1. tetragonal URhGa₅ intermetallic (P4/mmm), [100] axis strained by +2.4%, remaining dimensions unchanged: MACE-MPA-0 (machine-learned potential) (remark: without LO-TO splitting) highest Γ-point phonon frequency 240 cm^-1
2. Ca2BiTaO6 (Fm-3m): r2SCAN hole conductivity effective mass (directional harmonic mean) 0.344 m0